- melt-quenched amorphous InGaZnO4 (quench rate 3 K/ps), O atom (bonded to 2 Ga and 1 Zn; 3.58 Å from the defect) at interstitial H (charge -1; as a hydroxyl; nearest metals Zn at 2.3 Å, Ga at 2.3 Å, In at 2.5 Å, Ga at 2.8 Å and In at 2.8 Å): r²SCAN (remark: such values missed their lab check; a learned potential made the glass; it may ionize in a larger cell; metals trap two of the electrons, and in HSE06 such forms are almost never as stable as charge +1) quadrupole coupling C_Q of ¹⁷O 5.60 MHz, field-gradient asymmetry η 0.14